{"formula": "WZrC2", "sg": "R-3m", "xc": "DFT-LDA", "formation energy [eV per atom]": -0.5}
{"formula": "Ta2NbN3", "sg": "P-6m2", "xc": "PET-OMAD-S (machine-learned potential)", "formation energy [eV per atom]": -1.4}
{"formula": "Ga₅SbN₄As₂", "sg": "No. 156", "xc": "DFT-LDA", "remark": "doubtful: it includes the strain energy of another functional's geometry", "formation energy [eV per atom]": -0.3}
{"formula": "TaV₂N₃", "sg": "No. 8", "xc": "revTPSS", "remark": "doubtful: it includes the strain energy of another functional's geometry", "formation energy [eV per atom]": -1.2}
{"formula": "SnSiO₄", "sg": "No. 82", "xc": "GGA-PBE", "formation energy [eV per atom]": -2.1}
{"formula": "SnTiC2", "sg": "R-3m", "xc": "SevenNet-l3i5 (machine-learned potential)", "formation energy [eV per atom]": 0.4}
{"formula": "MoReS₂Se₂", "sg": "No. 156", "xc": "GGA-PBEsol", "remark": "doubtful: it includes the strain energy of another functional's geometry", "formation energy [eV per atom]": -0.5}
{"formula": "CrMnB₈", "sg": "No. 10", "xc": "WC", "remark": "doubtful: it includes the strain energy of another functional's geometry", "formation energy [eV per atom]": -0.4}